Calculated properties

## gaseous HfCl4(C2H4), name: tetrachloro(ethylene)hafnium
CCSD(T)//ωB97X-D3(BJ) results
remark: not checked against measurements
ionisation energy (vertical): 11.05 eV
VEA: 0.62 eV
adiabatic electron affinity EA_ad: 1.95 eV
anion vertical electron detachment energy (VEDE): 3.21 eV

## the transition state for diffusion of Cl into the Co/Si-terminated CoSi2(110) surface, 1.2 Cl atoms/nm², between its most stable site up to 2.15 Å deep and that 2.15 to 4.3 Å deep
rev-vdW-DF2 results
remark: the saddle leads to a state with a displaced host atom
height of Cl relative to the top atomic plane of the clean surface: -2.29 angstrom
minimum Cl–Co interatomic distance: 2.06 angstrom
minimum Cl–Si interatomic distance: 2.15 angstrom
Bader effective charge of Cl: -0.91 e